With harmonic transition-state theory on rev-vdW-DF2, we obtain for the reaction (CH3)2NNH2* → N(CH3)2* + NH2* on Ru(0001) precovered with 1.3 cod per nm² (1.59 nm² cell, cod: 1,5-cyclooctadiene) (remark: this method missed its lab check on clean surfaces' barriers; any barrier to entering the layer is left out; may be too fast, as any rise to the separated fragments isn't counted) a log10 of the reaction probability per collision from the gas (300 °C, if the layer doesn't block it) of 0.0.
Calculations on HCOOH* dissociating into COOH* and H* on Mo (110) precovered with 1.1 methylbenzene per square nanometre (1.75 nm² cell) with harmonic transition-state theory on rev-vdW-DF2 (remark: this method missed its lab check on clean surfaces' barriers; the barrier may be too high, as the path starts above the reactants' lowest state; any barrier to entering the layer is left out) yield a log10 of the reaction probability per collision from the gas (300 °C, if the layer doesn't block it) of 0.0.